First-principles data

With ωB97M-V//ωB97X-D3(BJ), we obtain for the gas-phase dissociation MoCp2(OMe)⁺ → MoCp(OMe)⁺ + Cp (remark: not checked against measurements) an energy change on dissociation at 0 K of 3.72 eV.

With ωB97M-V//ωB97X-D3(BJ), we obtain for gaseous Nb(NMe2)2 (name: bis(dimethylamido)niobium) a Nb 4d component of the MO emptied upon vertical ionization of 78 %, a N 2p component of the MO emptied upon vertical ionization of 8 %, a Nb 5s component of the MO emptied upon vertical ionization of 7 %, a fraction of the orbital vacated by vertical ionization not spanned by the occupied free-atom shells of 4 % and a r_rms of the orbital vacated on vertical ionisation of 1.6 angstrom.

With HSE06 on r²SCAN geometries, we obtain for a Zn atom (bonded to 4 O; 1.99 Å from the defect) at an O vacancy (charge +2; the missing O was bonded to 2 In, 1 Ga and 1 Zn; nearest metals Ga at 2.0 Å, Zn at 2.0 Å, In at 2.2 Å, In at 2.7 Å and In at 2.8 Å) in low-density amorphous InGaZnO₄ (5.53 g/cm³) (remark: such values missed their lab check; a learned potential made the glass) a QCC C_Q for Zn-67 of 22.6 MHz.

With r²SCAN, we obtain for a vacancy of O next to interstitial H in Si2N2O (space group Cmc21) (charge -1, C1 symmetry) a bond length r(H–Si) in the defect centre of 1.549 angstrom and a net μ_spin of 0 μ_B.

With HSE06, we obtain for In_As in CuAu-type In₀.₅Ga₀.₅As (spin magnetic moments of 1 and 0 μB in charge states +1 and 0, respectively) a mass-weighted lattice relaxation ΔQ between the +1 and 0 charge states of 4.84 amu^½ Å and a largest shift in atomic position between the relaxed +1 and 0 charge states of 0.24 angstrom.

Calculations on aqueous-phase Si–O bond scission in the SiO₂ model cluster SiF₃-OSi(OH)₃ by H2O with the assistance of H₂PO₄⁻ (3 additional explicit water molecules, 1 M etchant, associative mechanism) with ωB97M-V/SMD//B3LYP-D4 (remark: this method missed its lab check; the vibrations don't confirm a saddle) yield a G(TS1) − G(separated reactants) for Si–O formation at 25 °C of 8.6 kJ mol⁻¹.

With ωB97M(2)//PBE0-D3(BJ), we obtain for the gas-phase reaction TaCl4(OSiMe3) → TaCl4 + OSiMe3 (remark: not checked against measurements) a BDE_298 of 477.4 kJ mol⁻¹.

With PBE0-D3(BJ), we obtain for gaseous HfCl4(NMe3) a molecular dipole moment of 5.98 D, an energy of the highest-lying occupied molecular orbital of -8.66 eV, a calculated H-L gap of 7.02 eV, a ZPE of 338.3 kJ mol⁻¹, a S° at T = 298 K of 485 J/(mol K) and a strongest infrared absorption peak, harmonic wavenumber of 366 cm⁻¹.

With HSE06 ΔSCF, we obtain for a Zr atom (bonded to 6 O at 2.01 to 2.45 Å; 2.2 Å from the defect's centre; 2.8 Å into the amorphous ZrO2 from the interface) at an O vacancy (charge 0; 1.7 Å into the amorphous ZrO2 from the interface) in a stack of amorphous ZrO₂ film on amorphous Al₂O₃ (remark: atoms' shifts narrowly missed their lab check; one small model of the interface) a Zr 3d CLS vs. mean BE inside defect-free a-ZrO₂ of -0.50 eV.

With HSE06, we obtain for H interstitial in amorphous In-Ga-O (In:Ga = 2:1) (mean over 7 sites with 2 In around the hydroxyl's O) (remark: a learned potential made the glass; not checked against measurements) a lowest single-hop barrier, charge +1, proton hopping to another O of 0.85 eV.

Calculations on the reaction O-H* + Hf(MeCp)2Me(OMe) → O-Hf(MeCp)2(OMe)* + CH4 (Hf(MeCp)2Me(OMe) = methoxo(methyl)bis(methylcyclopentadienyl)hafnium) at a full inhibitor layer of (dimethylamino)trimethylsilane (bound by SiMe3(NMe2) + H* → SiC3H9* + C2H7N; 2.5 per nm²) on amorphous HfO2 with 6.7 OH per nm² (1.19 nm² cell) with rev-vdW-DF2//r²SCAN+rVV10 (remark: not checked against measurements; a surface atom is drawn up, over an unknown barrier; one patch of a glass that a learned potential made) yield an energy of the adsorbed products relative to the separated reactants of -0.13 eV and a reaction energy from the separated reactants to the separated products of -0.41 eV.

Calculations on the reaction Si-Si + NH3 → Si-NH2 + H-Si of one molecule with one Si-Si bond in hydrogenated amorphous silicon (a-Si:H) containing 10% hydrogen (H₁₂Si₁₀₈ supercell) (one Si–Si bond (2.49 Å) chosen for a low-lying TS, with 4 Si around the attacked atom and 4 Si around the leaving atom, whose other bonds lie at 82°, 111° and 132° to it) with r²SCAN on r²SCAN+rVV10 geometries (remark: barely checked against measurements; a learned potential made the glass; some cells of the glass have a lower form; probably about 0.2 eV too low, to judge by coupled cluster on molecules; the highest of 2 saddles) yield a transition-state energy relative to the gas-phase molecule and pristine glass of 0.79 eV.

Calculations on TS1 for Ta–O cleavage by NH₃ in the Ta₂O₅ cluster model TaO(OH)₂-OTaO(OH)₂ in aqueous solution (3 further explicit waters, etchant at 1 mol/L, a path on which the metal first binds the new group; at this point: Ta-N forms) with ωB97M-V/SMD//B3LYP-D4 yield a Ta-O Wiberg bond order (bond to the leaving group) of 0.78, an IAO atomic charge at the Ta centre of 1.93 e, an IAO partial charge of the leaving oxygen atom of -0.85 e and a forming-bond Ta–N Wiberg index of 0.04.

With r²SCAN+rVV10, we obtain for the reaction H* + H* → H2(g) (recombinative desorption) at an adatom and the nearest rest atom (N-H and In-H) on H-covered InN(0001)-2×2 with N adatoms (1.30 nm² cell) (remark: not checked against measurements) a ΔE(ads. products), pre-desorption reaction energy of 2.54 eV.

With r²SCAN+rVV10, we obtain for the etch step *NH2 + *NH → *N + NH3(g) (NH3 forming from NH2 and a neighbouring NH; once the site has reacted with 3 HCl) on bare (101̄0) facet of AlN (cell area 0.93 nm²) a N-H separation at the saddle point (bond formed in the reaction) of 1.28 angstrom, a N-H separation at the saddle point (bond broken in the reaction) of 1.57 angstrom, a N-Al interatomic distance at the saddle point, shorter of two bonds the reaction breaks of 2.00 angstrom, a r‡(N-Al), longer of two cleaved bonds of 2.30 angstrom and a lower-bound estimate of the imaginary harmonic frequency at the transition state of 1304 cm⁻¹.

With r²SCAN, we obtain for an In atom (bonded to 5 O; 3.50 Å from the defect) at an O vacancy holding one H (charge -1; as H on metal; the missing O was bonded to 2 In, 1 Ga and 1 Zn; nearest metals Zn at 1.9 Å, In at 2.0 Å, In at 2.5 Å, Ga at 2.6 Å and Zn at 3.2 Å) in amorphous In-Ga-Zn oxide (In:Ga:Zn = 2:1:2) (remark: such values missed their lab check, which had only other elements; a learned potential made the glass; metals trap two of the electrons, and in HSE06 such forms are almost never as stable as charge +1) a ¹¹⁵In nuclear quadrupole coupling constant (C_Q) of 259 MHz and an electric-field-gradient (EFG) asymmetry η of 0.52.